First-principles data

Compound; Space group; System; Method; Result
hexagonal GaN; -; defect pair of a lithium interstitial and a substitutional magnesium impurity at the gallium site (Li_i–Mg_Ga); HSE06; binding energy ((Mg_Ga–Li_i)^{×} from Mg_Ga′ + Li_i^{•}, energy released on pairing) 0.60 eV
diamond cubic Si; Fd-3m; B on Si's site next to Sb on Si's site; HSE06; binding energy ((B_Si–Sb_Si)^{×} from B_Si′ + Sb_Si^{•}, energy released on pairing) 0.56 eV